LDA predicts that orthorhombic In2AlBSb4 (Amm2) (remark: doubtful: it includes the strain energy of another functional's geometry) has a formation energy per atom of 0.18 eV/atom.
vdW-DF-cx predicts that rhombohedral intermetallic SrIn3 (R-3m) (remark: doubtful: it relaxed to a cell whose proportions differ from the given one's by over 8%) has a formation energy per atom of -0.34 eV/atom.
PBEsol predicts that triclinic ordered BaAl1.5Ga0.5O4 (P1) has a formation energy per atom of -2.88 eV/atom.
r2SCAN+SOC predicts that cubic ordered Al0.25In0.75Se (Pm-3m) has a formation energy per atom of -0.47 eV/atom.
HSE06 predicts that tetragonal intermetallic Hf4AgCu (P4/mmm) has a formation energy per atom of -0.12 eV/atom.
MACE-MPA-0 (machine-learned potential) gives hexagonal Ca3BAsO3 (P63/mmc) a formation energy per atom of -2.46 eV/atom.
HSE06+D3(BJ) gives rhombohedral CdAl2S4 (cadmium aluminum sulfide) (R-3m) a formation energy per atom of -1.11 eV/atom.
rSCAN gives fergusonite LuNbO4 (C2/c) (remark: doubtful: it includes the strain energy of another functional's geometry) a formation energy per atom of -3.49 eV/atom.